When Ag1 Cs2 Nb1 S4 (Fddd) is calculated with a fit to the RPA's screening (on r²SCAN's bands), the inverse range of the screening is 1.20 Å⁻¹.